DFT results

HgZnSSe (R3m), +1.5% (0001) biaxial strain by Stillinger-Weber (force field) (remark: without LO-TO splitting) => highest phonon wavenumber at q = 0 (without LO–TO splitting) 416 cm-1
CdTiN2 (I-42d) by r²SCAN (remark: without LO-TO splitting) => highest phonon wavenumber at q = 0 (without LO–TO splitting) 795 cm-1
Pt5Ni3 (I-4m2) by EAM (force field) (remark: without LO-TO splitting) => highest phonon wavenumber at q = 0 (without LO–TO splitting) 219 cm-1
MnFe4Pt3Pd4 (Pmmm) by MACE-MPA-0 (machine-learned potential) (remark: not the ground state; without LO-TO splitting) => highest phonon wavenumber at q = 0 (without LO–TO splitting) 230 cm-1
Zn8SeTe7 (Pmm2) by GGA-PBEsol (remark: without LO-TO splitting) => highest phonon wavenumber at q = 0 (without LO–TO splitting) 205 cm-1
Ag9Au (Pmmm) by EAM (force field) (remark: without LO-TO splitting) => highest phonon wavenumber at q = 0 (without LO–TO splitting) 173 cm-1
CsFe2Bi2 (I4/mmm) by r²SCAN (remark: without LO-TO splitting) => highest phonon wavenumber at q = 0 (without LO–TO splitting) 199 cm-1
Mn3FeGe2F12 (C2) by SevenNet-l3i5 (machine-learned potential) (remark: without LO-TO splitting) => highest phonon wavenumber at q = 0 (without LO–TO splitting) 404 cm-1